1. β-gallium oxide (C2/m, No. 12), Ca replacing Ga, charge 0, spin 1/2, on the Ga site with 6 O at a mean 2.00 Å, about C1 symmetry, nucleus: Ga with 4 O at 1.81 to 1.91 Å, 1.91 Å from the atom with the most spin: PBEsol on HSE06 geometries (remark: the isotropic part lacks core polarization) isotropic ⁶⁹Ga hyperfine coupling a -54.3 MHz, axial ⁶⁹Ga hyperfine coupling b (A∥ = a + 2b) 1.56 MHz